The Ag_Ir defect in IrGa4Al (I4/mcm, tetragonal) (Ag doping level: 25%) was studied in r2SCAN, where its ⟨d⟩ from the doped site to its 10 NNs equals 2.711 Å and its per-atom volume change ΔV/V0 equals 1.474 %.

The Sb_Al defect in tetragonal Pt3Al (P4/mbm, tetragonal) (1-in-8 replacement) was studied in r2SCAN (remark: doubtful: the cells may differ in a second way, such as a distortion that only some of them made, so their differences needn't come from the stated change), where its ⟨d⟩ from the doped site to its 10 NNs equals 2.786 Å.

Within HSE06, the Zr_Hf defect (10-fold site) in HfNiSi (R-3m, rhombohedral) (Zr doping level: 8.33%) is found to have a ⟨d⟩ from the doped site to its 10 NNs of 2.724 Å and a per-atom volume change ΔV/V0 of 0.155 %.

Within r2SCAN, the Pb_In defect in In2GaAlTe4 (I-42m, tetragonal) (1-in-8 replacement) (remark: doubtful: the cell's symmetry or starting geometry may have kept it from a lower structure) is found to have a ⟨d⟩ from the doped site to its 10 NNs of 3.574 Å.

Se substituting for Bi in CsNa2Bi (P-3m1) (1 in 8) was studied in r2SCAN, where its ⟨d⟩ from the doped site to its 10 NNs equals 3.483 Å and its per-atom volume change ΔV/V0 equals 20.65 %.

Within r2SCAN, the Bi_Ba defect (10-fold site) in Ba3SiO5 (I4/mcm, tetragonal) (1-in-12 replacement) is found to have a ⟨d⟩ from the doped site to its 10 NNs of 3.023 Å and a per-atom volume change ΔV/V0 of 4.254 %.